Computed values

Calculations on a normal Hf–O bond near the HfSiO4/Si interface on the (001) face (1.4 Å into the amorphous HfSiO4 from interface 1, the upper (001) face of Si against HfSiO4, total charge 0, reaction: Hf-O + H2O → Hf-OH + H-O) with r2SCAN meta-GGA (remark: one path at one site in one model; the bonds that change differ from those named; not checked against measurements) yield an energy of the initial state relative to the neutral site alone and H2O in the gas of -0.28 eV, an energy of the transition state relative to the neutral site alone and H2O in the gas of 1.45 eV and an energy of the final state relative to the neutral site alone and H2O in the gas of 0.94 eV.
Calculations on missing O atom near the interface of amorphous HfO2 with amorphous SiO2, atomistic model 2 (1.2 Å into the amorphous SiO2 from interface 1, total charge 0, reaction: Si-Si + H2O → Si-OH + H-Si) with HISS (remark: one path at one site in one model; not checked against measurements) yield an energy of the initial state relative to the neutral site alone and H2O in the gas of -0.20 eV, an energy of the transition state relative to the neutral site alone and H2O in the gas of 2.04 eV and an energy of the final state relative to the neutral site alone and H2O in the gas of -0.49 eV.